Computed values

At the r2SCAN meta-GGA level, the sodium manganese thallium arsenide NaMn$_{2}$TlAs$_{2}$ (P4/nmm) shows a maximum atomic magnetic moment μ$_{max}$ of 3.92 μB, a saturation magnetic polarisation J$_{s}$ of 0.00 T and an energy advantage of parallel spin alignment over the best alternative arrangement of -410 meV per magnetic atom.
At the r²SCAN+U level, the nickel vanadium oxide Ni$_{3}$V$_{2}$O$_{6}$ (P$\bar{1}$) (remark: the magnetic order is undecided) shows a maximum atomic magnetic moment μ$_{max}$ of 1.68 μB.
According to r2SCAN meta-GGA, the manganese beryllium silicide Mn$_{9}$Be$_{5}$Si$_{13}$ (I4mm) (remark: the magnetic order is undecided) has a maximum atomic magnetic moment μ$_{max}$ of 0.12 μB.
According to r²SCAN+U, the cesium lithium iron fluoride Cs$_{2}$LiFeF$_{6}$ (P4/mmm) has a maximum atomic magnetic moment μ$_{max}$ of 4.05 μB, a saturation magnetic polarisation J$_{s}$ of 0.00 T and an energy advantage of parallel spin alignment over the best alternative arrangement of -47 meV per magnetic atom.